Formula	Space group	Functional	Result
Li₃CmS₃	R3̄	r2SCAN meta-GGA	ΔE to next VB (same spin) 0.01 eV
MgMnInCl₅	C2/c	r2SCAN+U+rVV10	ΔE to next VB (same spin) 0.10 eV
Mg6FeO8	Fm-3m	r2SCAN+U	ΔE to next VB (same spin) 0.58 eV
Y₂In₃UTe₆	C2/m	r2SCAN+rVV10	ΔE to next VB (same spin) 0.36 eV
Ca₃Fe₂Zr₂SiO₁₂	I4₁/acd	r2SCAN+U	ΔE to next VB (same spin) 0.00 eV
Sr3Cr2MoO9	P-3m1	r2SCAN+U	ΔE to next VB (same spin) 0.04 eV
Cs₂MnNp₂S₆	C2/m	r2SCAN+rVV10	ΔE to next VB (same spin) 0.07 eV
low-temperature tetragonal (LTT) Nd₂NiO₄	-	r2SCAN+U	ΔE to next VB (same spin) 0.00 eV
Sr₂CoScO₅	P2₁	r2SCAN+U	ΔE to next VB (same spin) 0.00 eV
CaMn₃Cl₈	R3̄m	r2SCAN+U+rVV10	ΔE to next VB (same spin) 0.00 eV
Na₂CaRuCl₈	P2/m	r2SCAN+rVV10	ΔE to next VB (same spin) 0.41 eV
CaLaMnMoO6	Pc	r2SCAN+U	ΔE to next VB (same spin) 0.00 eV
Sr3IO7	Cm	r2SCAN meta-GGA	ΔE to next VB (same spin) 0.06 eV
Rb₃CeSc₂Te₆	C2/m	r2SCAN+rVV10	ΔE to next VB (same spin) 0.66 eV; ΔE to VB top of opposite spin 0.61 eV
Na6InF12	R-3	r2SCAN meta-GGA	ΔE to next VB (same spin) 0.00 eV; ΔE to VB top of opposite spin 0.01 eV
manganese thiogallate	Pm	r2SCAN meta-GGA	ΔE to next VB (same spin) 0.76 eV
Mn₂CrO₄	C2/c	r2SCAN+U	ΔE to next VB (same spin) 0.44 eV
Rb2MnO3	Cmcm	r2SCAN+U	ΔE to next VB (same spin) 0.19 eV
plutonium oxybromide	P4/nmm	r2SCAN meta-GGA	ΔE to next VB (same spin) 0.29 eV
Na₃Mo(PO₄)₂	P3̄m1	r2SCAN+U	ΔE to next VB (same spin) 0.18 eV
olivine iron phosphate	Pnma	r2SCAN+U	ΔE to next VB (same spin) 0.03 eV
TlCoGaO₄	Imma	r2SCAN+U	ΔE to next VB (same spin) 0.00 eV
TaMo₂O₆	P4₂nm	r2SCAN+U	ΔE to next VB (same spin) 0.57 eV
elpasolite Cs₂KEuF₆	-	r2SCAN meta-GGA	ΔE to next VB (same spin) 0.00 eV; ΔE to VB top of opposite spin 2.09 eV